Calculated properties

InTi2C (P6_3/mmc), DFT-r2SCAN optimised crystal structure / r2SCAN+SOC / Sharvin conductance per unit area through the (0001) plane: 0.139 ×10¹⁵ S/m² / Sharvin conductance per unit area through the (10-10) plane: 0.465 ×10¹⁵ S/m² / Sharvin conductance per unit area through the (11-20) plane: 0.436 ×10¹⁵ S/m² / Sharvin conductance per unit area through the (10-11) plane: 0.459 ×10¹⁵ S/m²
C40 NbGe2, DFT-r2SCAN optimised crystal structure / r2SCAN / Sharvin conductance per unit area through the (0001) plane: 0.400 ×10¹⁵ S/m² / Sharvin conductance per unit area through the (10-10) plane: 0.409 ×10¹⁵ S/m² / Sharvin conductance per unit area through the (11-20) plane: 0.421 ×10¹⁵ S/m² / Sharvin conductance per unit area through the (10-11) plane: 0.429 ×10¹⁵ S/m²
cubic ZrAl3, DFT-r2SCAN optimised crystal structure / r2SCAN+SOC / Sharvin conductance per unit area through the (001) plane: 0.770 ×10¹⁵ S/m² / Sharvin conductance per unit area through the (110) plane: 0.767 ×10¹⁵ S/m² / Sharvin conductance per unit area through the (111) plane: 0.760 ×10¹⁵ S/m²
ZnNi2Ge (Fm-3m), DFT-r2SCAN optimised crystal structure / r2SCAN+SOC / Sharvin conductance per unit area through the (001) plane: 1.05 ×10¹⁵ S/m² / Sharvin conductance per unit area through the (110) plane: 1.04 ×10¹⁵ S/m² / Sharvin conductance per unit area through the (111) plane: 1.05 ×10¹⁵ S/m²
MoZrGe (Pnma), r²SCAN meta-GGA geometry, axes labelled c, a, b from longest to shortest / PBEsol / Sharvin conductance per unit area through the (111) plane: 0.331 ×10¹⁵ S/m²
SnNi2Hf2 (P4/mbm), DFT-r2SCAN optimised crystal structure / r2SCAN / Sharvin conductance per unit area through the (001) plane: 0.701 ×10¹⁵ S/m² / Sharvin conductance per unit area through the (100) plane: 0.257 ×10¹⁵ S/m² / Sharvin conductance per unit area through the (110) plane: 0.247 ×10¹⁵ S/m² / Sharvin conductance per unit area through the (101) plane: 0.648 ×10¹⁵ S/m² / Sharvin conductance per unit area through the (111) plane: 0.607 ×10¹⁵ S/m²
Heusler Pd2HfAl (Fm-3m) / HSE06 (remark: not checked against measurements; the lattice has imaginary phonons at 295 K in one or more functionals) / Sharvin conductance per unit area through the (001) plane: 0.570 ×10¹⁵ S/m² / Sharvin conductance per unit area through the (110) plane: 0.645 ×10¹⁵ S/m² / Sharvin conductance per unit area through the (111) plane: 0.692 ×10¹⁵ S/m² / mean ballistic G/A, averaged over all planes: 0.644 ×10¹⁵ S/m²
VHfSi (P4/nmm), DFT-r2SCAN optimised crystal structure / r2SCAN / Sharvin conductance per unit area through the (001) plane: 0.289 ×10¹⁵ S/m² / Sharvin conductance per unit area through the (100) plane: 0.545 ×10¹⁵ S/m² / Sharvin conductance per unit area through the (110) plane: 0.477 ×10¹⁵ S/m² / Sharvin conductance per unit area through the (101) plane: 0.499 ×10¹⁵ S/m² / Sharvin conductance per unit area through the (111) plane: 0.467 ×10¹⁵ S/m²
AgYSb2 (P4/nmm), DFT-r2SCAN optimised crystal structure / LAK / Sharvin conductance per unit area through the (001) plane: 0.127 ×10¹⁵ S/m² / Sharvin conductance per unit area through the (100) plane: 0.388 ×10¹⁵ S/m² / Sharvin conductance per unit area through the (110) plane: 0.344 ×10¹⁵ S/m² / Sharvin conductance per unit area through the (101) plane: 0.367 ×10¹⁵ S/m² / Sharvin conductance per unit area through the (111) plane: 0.333 ×10¹⁵ S/m²
RuTaP (Pnma), r²SCAN meta-GGA geometry, axes labelled c, a, b from longest to shortest / HSE06 / Sharvin conductance per unit area through the (001) plane: 0.126 ×10¹⁵ S/m² / Sharvin conductance per unit area through the (100) plane: 0.179 ×10¹⁵ S/m² / Sharvin conductance per unit area through the (010) plane: 0.193 ×10¹⁵ S/m² / Sharvin conductance per unit area through the (110) plane: 0.192 ×10¹⁵ S/m² / Sharvin conductance per unit area through the (101) plane: 0.165 ×10¹⁵ S/m² / Sharvin conductance per unit area through the (011) plane: 0.183 ×10¹⁵ S/m²
C54 TiSi2, axes labelled so that c > b > a / HSE06 (remark: not checked against measurements) / Sharvin conductance per unit area through the (111) plane: 0.619 ×10¹⁵ S/m² / mean ballistic G/A, averaged over all planes: 0.602 ×10¹⁵ S/m²
InPd (Pm-3m) / r2SCAN (VASP) (remark: not checked against measurements) / Sharvin conductance per unit area through the (001) plane: 0.833 ×10¹⁵ S/m² / Sharvin conductance per unit area through the (110) plane: 0.812 ×10¹⁵ S/m² / Sharvin conductance per unit area through the (111) plane: 0.845 ×10¹⁵ S/m² / mean ballistic G/A, averaged over all planes: 0.828 ×10¹⁵ S/m²
Ga9Pd2Lu3 (Immm), relaxed using the r2SCAN functional, a the shortest axis and c the longest / PBEsol / Sharvin conductance per unit area through the (001) plane: 0.183 ×10¹⁵ S/m² / Sharvin conductance per unit area through the (100) plane: 0.233 ×10¹⁵ S/m² / Sharvin conductance per unit area through the (010) plane: 0.208 ×10¹⁵ S/m² / Sharvin conductance per unit area through the (110) plane: 0.241 ×10¹⁵ S/m² / Sharvin conductance per unit area through the (101) plane: 0.227 ×10¹⁵ S/m² / Sharvin conductance per unit area through the (011) plane: 0.219 ×10¹⁵ S/m²
NaHg (Cmcm), r2SCAN structure, axes c < a < b / LAK / Sharvin conductance per unit area through the (001) plane: 0.477 ×10¹⁵ S/m² / Sharvin conductance per unit area through the (100) plane: 0.433 ×10¹⁵ S/m² / Sharvin conductance per unit area through the (010) plane: 0.274 ×10¹⁵ S/m² / Sharvin conductance per unit area through the (110) plane: 0.405 ×10¹⁵ S/m² / Sharvin conductance per unit area through the (101) plane: 0.486 ×10¹⁵ S/m² / Sharvin conductance per unit area through the (011) plane: 0.449 ×10¹⁵ S/m²
HfGeTe (P4/nmm), DFT-r2SCAN optimised crystal structure / PBEsol / Sharvin conductance per unit area through the (001) plane: 0.0669 ×10¹⁵ S/m² / Sharvin conductance per unit area through the (100) plane: 0.315 ×10¹⁵ S/m² / Sharvin conductance per unit area through the (110) plane: 0.294 ×10¹⁵ S/m² / Sharvin conductance per unit area through the (101) plane: 0.298 ×10¹⁵ S/m² / Sharvin conductance per unit area through the (111) plane: 0.285 ×10¹⁵ S/m²
Co2NiS4 (Fd-3m), DFT-r2SCAN optimised crystal structure / LAK / Sharvin conductance per unit area through the (001) plane: 0.332 ×10¹⁵ S/m² / Sharvin conductance per unit area through the (110) plane: 0.370 ×10¹⁵ S/m² / Sharvin conductance per unit area through the (111) plane: 0.392 ×10¹⁵ S/m²
Co2YB2 (I4/mmm) / r2SCAN+SOC (remark: not checked against measurements) / Sharvin conductance per unit area through the (001) plane: 0.664 ×10¹⁵ S/m² / Sharvin conductance per unit area through the (100) plane: 0.427 ×10¹⁵ S/m² / Sharvin conductance per unit area through the (110) plane: 0.475 ×10¹⁵ S/m² / Sharvin conductance per unit area through the (101) plane: 0.477 ×10¹⁵ S/m² / Sharvin conductance per unit area through the (111) plane: 0.483 ×10¹⁵ S/m² / mean ballistic G/A, averaged over all planes: 0.521 ×10¹⁵ S/m²
InPd5P (P4/mmm), DFT-r2SCAN optimised crystal structure / r2SCAN / Sharvin conductance per unit area through the (001) plane: 0.298 ×10¹⁵ S/m² / Sharvin conductance per unit area through the (100) plane: 0.218 ×10¹⁵ S/m² / Sharvin conductance per unit area through the (110) plane: 0.230 ×10¹⁵ S/m² / Sharvin conductance per unit area through the (101) plane: 0.241 ×10¹⁵ S/m² / Sharvin conductance per unit area through the (111) plane: 0.239 ×10¹⁵ S/m²
MnP-type NiSi (Pnma), r2SCAN structure, axes b < a < c / r2SCAN / Sharvin conductance per unit area through the (001) plane: 0.510 ×10¹⁵ S/m² / Sharvin conductance per unit area through the (100) plane: 0.641 ×10¹⁵ S/m² / Sharvin conductance per unit area through the (010) plane: 0.564 ×10¹⁵ S/m² / Sharvin conductance per unit area through the (110) plane: 0.605 ×10¹⁵ S/m² / Sharvin conductance per unit area through the (101) plane: 0.624 ×10¹⁵ S/m² / Sharvin conductance per unit area through the (011) plane: 0.563 ×10¹⁵ S/m²
Ni4YAs2 (P4_2/mnm), DFT-r2SCAN optimised crystal structure / HSE06 / Sharvin conductance per unit area through the (001) plane: 0.433 ×10¹⁵ S/m² / Sharvin conductance per unit area through the (100) plane: 0.473 ×10¹⁵ S/m² / Sharvin conductance per unit area through the (110) plane: 0.481 ×10¹⁵ S/m² / Sharvin conductance per unit area through the (101) plane: 0.454 ×10¹⁵ S/m² / Sharvin conductance per unit area through the (111) plane: 0.457 ×10¹⁵ S/m²
Ir5TiMg2B2 (P4/mbm), DFT-r2SCAN optimised crystal structure / r2SCAN / Sharvin conductance per unit area through the (001) plane: 0.444 ×10¹⁵ S/m² / Sharvin conductance per unit area through the (100) plane: 0.266 ×10¹⁵ S/m² / Sharvin conductance per unit area through the (110) plane: 0.252 ×10¹⁵ S/m² / Sharvin conductance per unit area through the (101) plane: 0.431 ×10¹⁵ S/m² / Sharvin conductance per unit area through the (111) plane: 0.425 ×10¹⁵ S/m²
Cu5Zr (F-43m), DFT-r2SCAN optimised crystal structure / HSE06 / Sharvin conductance per unit area through the (001) plane: 0.657 ×10¹⁵ S/m² / Sharvin conductance per unit area through the (110) plane: 0.694 ×10¹⁵ S/m² / Sharvin conductance per unit area through the (111) plane: 0.685 ×10¹⁵ S/m²
rock-salt YS (Fm-3m) / LAK (remark: not checked against measurements) / Sharvin conductance per unit area through the (001) plane: 0.708 ×10¹⁵ S/m² / Sharvin conductance per unit area through the (110) plane: 0.760 ×10¹⁵ S/m² / Sharvin conductance per unit area through the (111) plane: 0.780 ×10¹⁵ S/m² / mean ballistic G/A, averaged over all planes: 0.750 ×10¹⁵ S/m²
CuNiSb2 (P-3m1), DFT-r2SCAN optimised crystal structure / r2SCAN+SOC / Sharvin conductance per unit area through the (0001) plane: 0.549 ×10¹⁵ S/m² / Sharvin conductance per unit area through the (10-10) plane: 0.677 ×10¹⁵ S/m² / Sharvin conductance per unit area through the (11-20) plane: 0.688 ×10¹⁵ S/m² / Sharvin conductance per unit area through the (10-11) plane: 0.622 ×10¹⁵ S/m²
RhTiSi (Pnma), r²SCAN meta-GGA geometry, axes labelled c, a, b from longest to shortest / LAK / Sharvin conductance per unit area through the (001) plane: 0.518 ×10¹⁵ S/m² / Sharvin conductance per unit area through the (100) plane: 0.407 ×10¹⁵ S/m² / Sharvin conductance per unit area through the (010) plane: 0.511 ×10¹⁵ S/m² / Sharvin conductance per unit area through the (110) plane: 0.475 ×10¹⁵ S/m² / Sharvin conductance per unit area through the (101) plane: 0.481 ×10¹⁵ S/m² / Sharvin conductance per unit area through the (011) plane: 0.518 ×10¹⁵ S/m²
AlPt3 (I4/mcm), DFT-r2SCAN optimised crystal structure / r2SCAN+SOC (remark: the lattice has imaginary phonons at 295 K in one or more functionals) / Sharvin conductance per unit area through the (001) plane: 0.482 ×10¹⁵ S/m² / Sharvin conductance per unit area through the (100) plane: 0.556 ×10¹⁵ S/m² / Sharvin conductance per unit area through the (110) plane: 0.590 ×10¹⁵ S/m² / Sharvin conductance per unit area through the (101) plane: 0.550 ×10¹⁵ S/m² / Sharvin conductance per unit area through the (111) plane: 0.575 ×10¹⁵ S/m²
cubic Laves phase Pt2Ca, DFT-r2SCAN optimised crystal structure / r2SCAN / Sharvin conductance per unit area through the (001) plane: 0.667 ×10¹⁵ S/m² / Sharvin conductance per unit area through the (110) plane: 0.686 ×10¹⁵ S/m² / Sharvin conductance per unit area through the (111) plane: 0.646 ×10¹⁵ S/m²
AlYSi (Cmcm), DFT-r2SCAN optimised structure, a_0 < c_0 < b_0 / r2SCAN+SOC / Sharvin conductance per unit area through the (111) plane: 0.435 ×10¹⁵ S/m²
PdNbSi (Pnma), r²SCAN meta-GGA geometry, axes labelled c, a, b from longest to shortest / PBEsol / Sharvin conductance per unit area through the (001) plane: 0.414 ×10¹⁵ S/m² / Sharvin conductance per unit area through the (100) plane: 0.395 ×10¹⁵ S/m² / Sharvin conductance per unit area through the (010) plane: 0.395 ×10¹⁵ S/m² / Sharvin conductance per unit area through the (110) plane: 0.391 ×10¹⁵ S/m² / Sharvin conductance per unit area through the (101) plane: 0.414 ×10¹⁵ S/m² / Sharvin conductance per unit area through the (011) plane: 0.388 ×10¹⁵ S/m²
RuTiSi (Ima2), geometry optimized at the r²SCAN level, axis convention c < a < b / LAK / Sharvin conductance per unit area through the (001) plane: 0.147 ×10¹⁵ S/m² / Sharvin conductance per unit area through the (100) plane: 0.299 ×10¹⁵ S/m² / Sharvin conductance per unit area through the (010) plane: 0.117 ×10¹⁵ S/m² / Sharvin conductance per unit area through the (110) plane: 0.274 ×10¹⁵ S/m² / Sharvin conductance per unit area through the (101) plane: 0.236 ×10¹⁵ S/m² / Sharvin conductance per unit area through the (011) plane: 0.151 ×10¹⁵ S/m²
NiNbGe (Pnma), r²SCAN meta-GGA geometry, axes labelled c, a, b from longest to shortest / r2SCAN+SOC / Sharvin conductance per unit area through the (001) plane: 0.351 ×10¹⁵ S/m² / Sharvin conductance per unit area through the (100) plane: 0.484 ×10¹⁵ S/m² / Sharvin conductance per unit area through the (010) plane: 0.293 ×10¹⁵ S/m² / Sharvin conductance per unit area through the (110) plane: 0.340 ×10¹⁵ S/m² / Sharvin conductance per unit area through the (101) plane: 0.440 ×10¹⁵ S/m² / Sharvin conductance per unit area through the (011) plane: 0.324 ×10¹⁵ S/m²
Hf5Ge3 (P6_3/mcm), DFT-r2SCAN optimised crystal structure / HSE06 / Sharvin conductance per unit area through the (0001) plane: 0.375 ×10¹⁵ S/m² / Sharvin conductance per unit area through the (10-10) plane: 0.250 ×10¹⁵ S/m² / Sharvin conductance per unit area through the (11-20) plane: 0.249 ×10¹⁵ S/m² / Sharvin conductance per unit area through the (10-11) plane: 0.350 ×10¹⁵ S/m²